When AuS (gold monosulfide) (P2_1/c) is calculated with r2SCAN+D3(BJ), the G_Hill is 21.88 GPa, the Hill Young's modulus E_H is 58.14 GPa, the Poisson's ratio ν_H in the Hill approximation is 0.329, the polycrystalline longitudinal sound velocity is 3.022 km s⁻¹ and the speed of sound (shear waves, polycrystal) is 1.527 km s⁻¹.